DFT results

Within r²SCAN, the Cu(111)/Si-terminated 3C-SiC(111) coincidence interface containing B (one solute atom per 0.72 nm², matched at 13:9 surface cells, rotated by 13.9°, SiC strained by -1.4% and -1.4%) (remark: not checked against measurements; an idealized interface, with no sites tried inside the SiC; the conductor would break within itself first; includes a transfer of charge that parted faces wouldn't have) is found to have an E<sub>seg</sub>^FS, interstitial solute from bulk Cu to the SiC fracture surface (negative = bound) of -2.30 eV.